According to WC, cubic Pt4SeS3 [Pm-3m] has a DOS within ~0.4 eV of EF of 0.496 states/eV per atom.
According to r²SCAN, a neutral H interstitial in SrIrSi [P4/nmm] (24-atom cell) has a DOS within ~0.4 eV of EF of 0.408 states/eV per atom.
At the OFR2 level, tetragonal Ca2Ni3GaSi4 [P-4m2] shows a DOS within ~0.4 eV of EF of 0.402 states/eV per atom.
At the SOGGA level, a neutral vanadium-on-Te antisite (site 5 of 5) in trigonal Mo2V2S3Te5 [P3m1] (supercell of 36 atoms) shows a DOS within ~0.4 eV of EF of 0.432 states/eV per atom, a degree of spin polarisation around EF of -7.47 %, a cell spin magnetic moment of 2.723 μ_B and a largest on-site spin moment of 0.850 μ_B.
At the r²SCAN level, a neutral Ti vacancy in TiV5Sn2 [P-4m2] (32-atom cell) shows a DOS within ~0.4 eV of EF of 1.213 states/eV per atom.
At the r²SCAN level, V_{C}^0 in orthorhombic TiW4CN4 [Amm2] (supercell of 50 atoms) shows a DOS within ~0.4 eV of EF of 0.382 states/eV per atom.
At the HSE level, a neutral C vacancy (next to 2 Al, 1 Ti and 3 V) in TiAlV2C4 [P-1] (32-atom cell) shows a DOS within ~0.4 eV of EF of 0.253 states/eV per atom.
According to HISS, Hf_{Ta} in cubic ScTaFe4 [F-43m] (on 1 of 4 sublattice sites) has a DOS within ~0.4 eV of EF of 0.268 states/eV per atom, a degree of spin polarisation around EF of 54.59 % and a largest on-site spin moment of 3.000 μ_B.